Calculated properties

The reaction Co(CO)3(NO) → Co(CO)2(NO)* + CO* at a full inhibitor layer of aniline (bound by aniline → C6H6N* + ½ H2; 5.4 per nm²), less one molecule per cell, on clean (111) surface of copper (lateral cell area: 1.48 nm²) was studied in r2SCAN+rVV10, where its partial charge of the reacting Cu atom at the transition state from Bader analysis equals 0.10 e, its partial charge of the reacting Co atom at the transition state from Bader analysis equals 0.63 e and its partial charge of the reacting C atom at the transition state from Bader analysis equals 0.72 e.